Simulation summary

AgMn3F8 (P-1, no. 2)
functional: r2SCAN+U
net moment: 0.00 μB per atom

Mg2V5O8 (P42/mmc, no. 131)
functional: r2SCAN+U
net moment: 0.00 μB per atom

Tm2OsTe (P63/mmc, no. 194)
functional: GGA-PBEsol
remark: 4f moments left out
net moment: 0.00 μB per atom

Mg3Rh2H12 (P-3, no. 147)
functional: r²SCAN
net moment: 0.00 μB per atom

Ca3Co5Al2Si5 (Imm2, no. 44)
functional: r²SCAN
net moment: 0.00 μB per atom

CuCoVO4 (Imma)
functional: r2SCAN+U+rVV10
net moment: 0.00 μB per atom

Cu2MnTiO6 (P2/m, no. 10)
functional: r2SCAN+U
net moment: 0.00 μB per atom

Ta2Te5 (P63/mmc, no. 194)
functional: r2SCAN+rVV10
remark: the magnetic order is undecided
net moment: 0.14 μB per atom

CaTiVCoCu (P-3m1, no. 164)
functional: r²SCAN
remark: the magnetic order is undecided
net moment: 0.00 μB per atom

BaFe2O4 (Cmc21)
functional: HSE
net moment: 0.00 μB per atom

boron bismuthide (BBi) (P21/m, no. 11)
functional: r2SCAN+rVV10
net moment: 0.00 μB per atom

GaZr2MoN5 (C2/m)
functional: r²SCAN
net moment: 0.00 μB per atom